| Compound | Case | Functional | Remark | Lowest segregation energy relative to the same kind of site in bulk NiSi (negative if bound) [eV] |
|---|---|---|---|---|
| S replacing Si at a (101) twin boundary in NiSi (MnP-type) | solute coverage of 0.99 nm⁻² | RPBE | not checked against measurements; a lower structure may exist | -0.25 |